DFT results

crystal; space group; system; functional; remark; result
MnPt7; I4/mmm; neutral Mn vacancy, 32-atom cell; r2SCAN meta-GGA; -; "electronic density of states near the Fermi level (within about 0.4 eV) 1.039 states/eV per atom; degree of spin polarisation around EF -0.16 %; maximum local spin moment 4.316 μB"
trigonal Cr3N; P312; neutral Cr on the N site, 24-atom cell, N-rich; DFT (PBEsol); -; defect formation energy 6.9 eV
trigonal La3FeGa3Ge2; P31m; neutral La interstitial, 27-atom cell, from the pure elements; r²SCAN+rVV10; doubtful: it includes the strain energy of another functional's geometry; defect formation energy 2.0 eV
monoclinic ScHfTe4; P2/m; atomically thin sheet, 1 layer; r²SCAN+D3(BJ); -; cleaving energy 0.4 J/m2